Computed values

amorphous InGaZnO4, O atom (bonded to 3 In and 1 Zn; 3.10 Å from the defect) at interstitial H (charge -1; as a hydroxyl; nearest metals Ga at 2.7 Å, In at 2.8 Å, In at 2.8 Å, Zn at 2.9 Å and In at 2.9 Å) by r2SCAN (remark: such values missed their lab check; a learned potential made the glass; it may ionize in a larger cell; metals trap two of the electrons, and in HSE06 such forms are almost never as stable as charge +1) => NQCC C_Q for ¹⁷O -2.55 MHz, electric field gradient asymmetry parameter 0.70